Task: estimate the HSE06@PBE result for Ga2AlPAs2 in P3m1 ((0001) biaxial strain, ε = +0.5%).
Answer: calculated band-gap energy 1.5 eV

Task: estimate the DFT-r2SCAN result for W2AlN in P63/mmc ((11-20) biaxial strain, ε = -3%).
Answer: calculated band-gap energy 0.0 eV

Task: estimate the PBE0 result for La2NiSnO6 in P21/c (opposite spins on successive (001) layers).
Answer: calculated band-gap energy 5.2 eV

Task: estimate the PBE0@PBE result for KH2PO3S in Cm ((010) biaxial strain, ε = +1%).
Answer: calculated band-gap energy 6.7 eV

Task: estimate the HSE06@PBE result for Hf2SnSiO8 in I-4m2 ((110) biaxial strain, ε = -4.5%).
Answer: calculated band-gap energy 5.8 eV

Q: What does PBE0 give for SiSSe in P3m1?
A: The calculated band-gap energy is 2.1 eV.

Task: estimate the DFT-PBEsol result for Ta2O5 in Cmmm (started as P2/m).
Answer: calculated band-gap energy 2.2 eV
Experiment gives Ta2O5 (phase not stated) a band gap of 4.1 eV (approximate value).

Q: What does HSE06@PBE give for Zn2SSe in P-4m2 ((110) biaxial strain, ε = -0.75%)?
A: The calculated band-gap energy is 2.5 eV.

Q: What does DFT (LDA) give for TiOsAs in P31m?
A: The calculated band-gap energy is 0.0 eV.

Q: What does HSE06@PBE give for SrAl2HfO6 in P4/mmm?
A: The calculated band-gap energy is 4.0 eV.

Q: What does HSE06@PBE give for Ge5Si3 in Cm (uniaxial [100] strain of +4.5%, laterally clamped)?
A: The calculated band-gap energy is 0.7 eV.

Q: What does DFT-PBEsol give for Zr3Si3N8 in R3 (+1.2% biaxial strain in the (0001) plane)?
A: The calculated band-gap energy is 2.4 eV.